Simulation summary

compound, symmetry, case, method, remark, result
InGaZnO4, P2/m, "vacancy of O next to a vacancy of O, Ga and Zn ordered in rows, charge +2, on the O site with 1 Zn at 1.98 Å and 3 In at 2.15 to 2.17 Å", r²SCAN, such values missed their lab check, "initial-state O 1s core-level binding-energy shift relative to the perfect crystal, averaged over 2 atoms 4.3 Å from the defect center 0.69 eV; initial-state O 1s core-level binding-energy shift relative to the perfect crystal, averaged over 2 atoms 5.4 Å from the defect center 0.99 eV"
fluorine transfer to the surface (SiF4* → SiF3* + F*) on tetragonal MoSi2(112) with Si termination and an initial Si adatom density of 7.3 nm⁻², -, simulation cell of 1.24 nm² in the surface plane, optB88-vdW//rev-vdW-DF2, not checked against measurements; the surface itself rearranges; the layer rearranges into a lower form than its reference; the search may have missed a lower arrangement of the layer, ΔE of reaction with adsorbates at infinite separation -0.56 eV
amorphous oxide with a metal composition of In:Ga:Zn = 4:2:3, -, "H atom (neighbours In at 1.89 Å (which has 5 O), In at 1.93 Å (4 O); nearest O at 2.46 and 2.58 Å) at an O vacancy holding two H (charge 0; as two H on metals; the missing O was bonded to 3 In; nearest metals In at 1.9 Å, In at 2.2 Å, In at 2.3 Å, Zn at 2.9 Å and Zn at 3.2 Å)", HSE06 on r²SCAN geometries, "such values missed their lab check, which had only other elements; a learned potential made the glass", nuclear quadrupole coupling constant C_Q of ²H 0.070 MHz; asymmetry parameter η of the electric field gradient tensor 0.04
adsorbed SiCl2 on Ni/Si-terminated NiSi(111), -, -, r²SCAN+rVV10//rev-vdW-DF2, the same calculation in rev-vdW-DF2 missed its lab check on binding energies, "harmonic-oscillator adsorption free energy at 10 Pa, 200 °C -1.48 eV; harmonic-oscillator adsorption free energy at 10 Pa, 300 °C -1.22 eV; harmonic-oscillator adsorption free energy at 10 Pa, 400 °C -0.96 eV"
"1,2,4-triazole adsorbed on bare α-MoO3(010)", -, associative (non-dissociative) adsorption at 0.77 nm⁻², ωB97M-V//r²SCAN+rVV10, -, "E_slab+ads − E_slab − E_ads,free -0.39 eV"
alpha-AlF3, "R-3c, #167", point defect Cu_i, G0W0 from r²SCAN + r²SCAN relaxation energies, a lower state may be missing; less sure for a partly filled d or f shell; the host's gap may be too narrow; not converged with the cell's size; not checked against measurements, ε(+1/0) − E_v 11.28 eV; ε(0/-1) − E_v 11.28 eV
gas-phase dissociation WCpH⁺ → WH + Cp⁺, -, -, ωB97M-V//ωB97X-D3(BJ), not checked against measurements, dissociation energy at 0 K 6.14 eV
the transition state in the aqueous cleavage of the Si-O bond of Si(OH)2F-OSiH3 (a cluster model of SiO2) by HCl, -, "3 further explicit waters, etchant at 1 mol/L, its parts already together, direct path with no adduct; at this point: Si-Cl forms, Si-O breaks and 2 H transfers", B3LYP-D4/C-PCM, -, Si(central)–O(leaving) bond length 2.321 Å; magnitude of the imaginary vibrational frequency 154 1/cm; d(Si–Cl) of the forming bond 2.112 Å; angle between the forming bond and the leaving-group bond 178 degrees
non-crystalline ZrO2, -, "one He atom, energetically preferred site in one glass model, centered 2.38 Å from the nearest atom of the unperturbed network, closest approach He–O at 2.45 Å", r²SCAN on r²SCAN+rVV10 geometries, not checked against measurements; a learned potential made the glass, "incorporation energy E_inc (free-gas reference, negative means bound) 0.22 eV"
diamond-cubic Ge, Fd-3m, "Al on Ge's site next to P on Ge's site, at the measured lattice, charge 0, atom: P with 3 Ge at 2.40 to 2.41 Å and 1 Al at 2.41 Å, part of the defect", r²SCAN ΔSCF, "such values missed their lab check, which had only other elements; one k-point can split like atoms by about 0.3 eV", "P 2p core-level binding energy shift relative to substitutional P on the Ge site in charge state +1 -0.52 eV; initial-state component of the P 2p XPS chemical shift, referenced to phosphorus substituting for germanium in the +1 charge state -0.63 eV; final-state contribution to the P 2p core-level shift relative to P on the Ge site in charge state +1 0.11 eV"
Ti substituting for Ir at the Σ5 (310)[001] symmetric tilt grain boundary in IrAl with the CsCl structure, -, "solute at its minimum-energy site, area per solute 0.85 nm²", r²SCAN, -, distance between the titanium solute and its closest aluminum neighbor 2.71 Å; distance between the titanium solute and its closest iridium neighbor 2.79 Å; Bader charge of the Ti solute 1.20 e; Hirshfeld magnetic moment of the Ti solute 0.78 Bohr magnetons; Voronoi volume of the Ti solute 16.5 Å3
pseudomorphic Ti/Ir(111), -, -, GGA-PBEsol, the same calculation in r2SCAN+rVV10 missed its lab check on wetting, "incremental formation energy per atom of layer 1 vs. unstrained bulk metal (negative values indicate wetting) -0.58 eV; ΔE_f (ML 2) per atom vs. unstrained bulk metal 0.01 eV; ΔE_f (ML 3) per atom vs. unstrained bulk metal 0.17 eV; Δγ for the first monolayer, bulk-metal reference -1.47 J/m^2; first-layer binding energy per atom with respect to isolated gas-phase atoms (positive if bound) 6.41 eV; energy change per atom on swapping the first monolayer with the substrate's outermost layer -0.94 eV"
SiGe (F-43m) with Sb on 3.7% of the Ge sites (8.7×10²⁰ cm⁻³), -, "ordered alloy, periodic array of neutral dopants, at the undoped r2SCAN lattice, no spin-orbit coupling", r²SCAN, not checked against measurements, number of conduction electrons per impurity atom 1
"Ru(0001), with a quarter layer of O in hcp hollows (2×2)", -, "Ta atom (bonded to 5 F, and to O of the surface) of intact adsorbed TaF5, coverage 0.99 per nm²", r²SCAN ΔSCF on r²SCAN+rVV10 geometries, not checked against measurements; less sure for a transition metal in a compound, "ΔE_B(Ta 4f7/2) relative to Ta bound to 5 F in TaF5(g), with the adsorbate-free work function φ added to the Fermi-referenced E_B -4.17 eV; initial-state Ta 4f7/2 CLS vs Ta bonded to 5 F in TaF5(g), after adding Φ of the adsorbate-free surface -0.64 eV; relaxation contribution to the Ta 4f7/2 chemical shift relative to Ta bonded to 5 F in the free TaF5 molecule, after addition of the adsorbate-free substrate's work function -3.53 eV"
(101) surface of α-cristobalite SiO2 with a single-silanol density of 4.9 nm⁻², -, "N atom (in C12H31AlN3; bonded to 2 C and Al) of reacted Al(NEt2)3 (turned into C12H31AlN3 (with H from the slab, on O)), adsorbate coverage of 0.61 per nm²", r²SCAN ΔSCF on r²SCAN+rVV10 geometries, not checked against measurements; other products may be lower, core-level N 1s binding-energy shift (relative to N bonded to 2 C and Al in gaseous Al(NEt2)3) -0.15 eV; initial-state part of the N 1s shift (relative to N bonded to 2 C and Al in gaseous Al(NEt2)3) 0.34 eV; final-state (screening) part of the N 1s shift (relative to N bonded to 2 C and Al in gaseous Al(NEt2)3) -0.49 eV
the gas-phase ion-pair formation e⁻ + HiPr-fmd → iPr-fmd⁺ (rearranged) + H⁻ + e⁻, -, "parent molecule: N,N'-diisopropylformamidine", r²SCAN-D4//ωB97X-D3(BJ), not checked against measurements, thermochemical threshold at 0 K 8.99 eV